derived from HSE06, and from the study of doping limits (r²SCAN, against HSE06's band edges) predicts that monoclinic CdSe3Zn2 (Cc) has a span between the two doping limits of 2.79 eV.